Simulation summary

We ran GGA-PBEsol on a neutral interstitial He atom in tetragonal Mn₂FeGa in P4/mmm (supercell of 32 atoms) and found that its average DOS within approximately ±0.4 eV of the Fermi level is 0.853 states/eV per atom, its DOS spin polarization near EF is 14.04 %, its net spin magnetization integrated over the cell is 44.19 μ_B and its maximum spin magnetic moment on a single atom is 1.905 μ_B.
We ran r²SCAN on a neutral Sr-site vacancy in tetragonal SrCr₂As₂ in I4/mmm (supercell of 25 atoms) (remark: not the ground state) and found that its average DOS within approximately ±0.4 eV of the Fermi level is 0.527 states/eV per atom, its DOS spin polarization near EF is -10.28 %, its net spin magnetization integrated over the cell is 29.33 μ_B and its maximum spin magnetic moment on a single atom is 2.884 μ_B.
When tetragonal Y₂NiZn₇ in P-4m2 is calculated with AM05, the average DOS within approximately ±0.4 eV of the Fermi level is 0.602 states/eV per atom.
We ran rMS-RPBEl on trigonal TaMoS₃Se in P-3m1 and found that its average DOS within approximately ±0.4 eV of the Fermi level is 0.320 states/eV per atom.
We ran r²SCAN on Rh substituting for Ti in B2 TiCo in Pm-3m (1 out of 16) and found that its average DOS within approximately ±0.4 eV of the Fermi level is 0.683 states/eV per atom, its DOS spin polarization near EF is 42.00 %, its net spin magnetization integrated over the cell is 16.04 μ_B and its maximum spin magnetic moment on a single atom is 1.454 μ_B.
When a neutral Pd antisite on the Ni site (site 3 of 3) in rhombohedral PdNi₃Se₆ in R3 (supercell of 30 atoms) is calculated with r²SCAN, the average DOS within approximately ±0.4 eV of the Fermi level is 0.542 states/eV per atom.
We ran TM on C substituting for O (next to 1 Ta) in cubic Ba₄CaTa₃O₁₂ in Im-3m (4.17% C-doped) and found that its average DOS within approximately ±0.4 eV of the Fermi level is 0.012 states/eV per atom.
When As substituting for Te (site 2 of 4) in trigonal W₃VS₄Te₄ in P3m1 (1 out of 16) is calculated with r2SCAN+D3(BJ), the average DOS within approximately ±0.4 eV of the Fermi level is 0.174 states/eV per atom, the DOS spin polarization near EF is -26.24 %, the net spin magnetization integrated over the cell is 4.755 μ_B and the maximum spin magnetic moment on a single atom is 1.157 μ_B.